Calculated properties

Q: What does r2SCAN+U give for the (110) surface of Sr3Fe2WO9 (C2/m) (ending in half a plane of Fe over O (out of SrO3), half a plane of Fe, SrO2 (out of SrO3), half a plane of Fe and SrO)?
A: The empty surface states below conduction bottom is 0.40 eV and the tensile surface stress averaged over directions is -0.1 N/m.

Task: estimate the DFT (r2SCAN) result for the (0 0 1) surface of tetragonal LaOF (half a layer of F termination above La).
Answer: empty surface states below conduction bottom 0.27 eV and tensile surface stress averaged over directions 0.5 N/m

Q: What does DFT (r2SCAN) give for the (0 0 1) surface of BaAg2CuV2O8 (P-1, No. 2) (half a layer of Cu termination above O, O, Ag, O, V, O and Ba)?
A: The empty surface states below conduction bottom is 0.72 eV and the tensile surface stress averaged over directions is 0.7 N/m.

Q: What does DFT (r2SCAN) give for the (100) surface of Sr8RhSi2O14 (C2) (ending in O over O and Sr)?
A: The empty surface states below conduction bottom is 0.15 eV and the tensile surface stress averaged over directions is 0.4 N/m.

Q: What does DFT (r2SCAN) give for the (1 2 -2) surface of Cu2Mg7O9 (P-1, No. 2) (Cu2Mg7O9 termination above Cu2Mg7O9)?
A: The empty surface states below conduction bottom is 0.64 eV and the tensile surface stress averaged over directions is 5.1 N/m.

Task: estimate the DFT (r2SCAN) result for the (0 1 0) surface of BaSn2O3 (C2/c, No. 15) (2 Sn termination above 2 O).
Answer: empty surface states below conduction bottom 0.31 eV and tensile surface stress averaged over directions 0.0 N/m

Q: What does r2SCAN+U give for the (011) surface of LiMnPO4 (Cmcm) (ending in Li over 4 O, P and 2 Mn)?
A: The empty surface states below conduction bottom is 0.71 eV and the tensile surface stress averaged over directions is 0.9 N/m.

Task: estimate the r2SCAN+U result for the (0 1 0) surface of serrabrancaite (MnPO4·H2O) (2 O termination above 2 H and P).
Answer: empty surface states below conduction bottom 0.79 eV and tensile surface stress averaged over directions 1.5 N/m

Task: estimate the r2SCAN+U result for the (100) surface of Co(BF4)F (C2/c) (ending in F over F and CoBF).
Answer: empty surface states below conduction bottom 0.25 eV and tensile surface stress averaged over directions 0.3 N/m

Q: What does r2SCAN+U give for the (1 0 0) surface of Ca2FeO3Cl (P4/nmm, No. 129) (Ca2FeO3Cl termination above Ca2FeO3Cl)?
A: The empty surface states below conduction bottom is 0.17 eV and the tensile surface stress averaged over directions is 1.7 N/m.

Task: estimate the DFT (r2SCAN) result for the (110) surface of Cu6TaNbS8 (P-4m2) (ending in half a plane of Cu over 4 S).
Answer: empty surface states below conduction bottom 0.29 eV and tensile surface stress averaged over directions -0.1 N/m

Q: What does r2SCAN+rVV10 give for the (0001) surface of SrMg2Bi2 (P-3m1) (ending in Mg over Bi)?
A: The empty surface states below conduction bottom is 0.14 eV and the tensile surface stress averaged over directions is 0.3 N/m.

Task: estimate the r2SCAN+U result for the (-1 1 2) surface of BiNiO3 (P-1, No. 2) (half a layer of O termination above half a layer of O, 2 O and O).
Answer: empty surface states below conduction bottom 0.17 eV and tensile surface stress averaged over directions 1.1 N/m

Task: estimate the DFT (r2SCAN) result for the (100) surface of MgSiP2 (Pna21) (ending in P over Mg).
Answer: empty surface states below conduction bottom 0.43 eV and tensile surface stress averaged over directions 0.4 N/m

Q: What does DFT (r2SCAN) give for the (1 0 -1) surface of Ba3NF3 (P21/m, No. 11) (F termination above F and Ba)?
A: The empty surface states below conduction bottom is 0.47 eV and the tensile surface stress averaged over directions is -0.2 N/m.

Task: estimate the r2SCAN+U result for the (1 0 0) surface of åkermanite-type Ba2CoGe2O7 (half a layer of CoO termination above O).
Answer: empty surface states below conduction bottom 0.54 eV and tensile surface stress averaged over directions 0.1 N/m

Q: What does DFT (r2SCAN) give for the (010) surface of B-type Sc2O3 (C2/m) (ending in Sc2O3 over Sc2O3)?
A: The empty surface states below conduction bottom is 0.41 eV and the tensile surface stress averaged over directions is 0.7 N/m.

Task: estimate the r2SCAN+rVV10 result for the (1 1 1) surface of TiSnO3 (P21/m, No. 11) (Sn (out of SnO) termination above O, O, O (out of SnO) and Ti).
Answer: empty surface states below conduction bottom 0.11 eV and tensile surface stress averaged over directions 0.0 N/m

Q: What does DFT (r2SCAN) give for the (1 1 1) surface of La2Cu2O5 (Pbam, No. 55) (O (out of LaCuO) termination above La, Cu, O, O, LaCu (out of LaCuO) and O)?
A: The empty surface states below conduction bottom is 0.20 eV and the tensile surface stress averaged over directions is 1.2 N/m.

Q: What does DFT (r2SCAN) give for the (1 0 0) surface of CaFe2O4-type BaLa2O4 (half a layer of Ba termination above O)?
A: The empty surface states below conduction bottom is 0.81 eV and the tensile surface stress averaged over directions is 0.1 N/m.

Q: What does r2SCAN+U give for the (0 1 0) surface of KCrF3 (C2/m, No. 12) (half a layer of K termination above F)?
A: The empty surface states below conduction bottom is 0.16 eV and the tensile surface stress averaged over directions is -0.7 N/m.

Q: What does DFT (r2SCAN) give for the (0 1 1) surface of Ba2ScGaO5 (Imma, No. 74) (half a layer of Sc termination above O)?
A: The empty surface states below conduction bottom is 1.00 eV and the tensile surface stress averaged over directions is 0.0 N/m.

Task: estimate the DFT (r2SCAN) result for the (0 0 1) surface of BaY2Si2O7F2 (P-1, No. 2) (Y termination above F).
Answer: empty surface states below conduction bottom 0.82 eV and tensile surface stress averaged over directions 0.0 N/m

Q: What does r2SCAN+U give for the (0 0 1) surface of Cr2Te4O11 (P21/c, No. 14) (O termination above O and Te)?
A: The empty surface states below conduction bottom is 0.87 eV and the tensile surface stress averaged over directions is 0.2 N/m.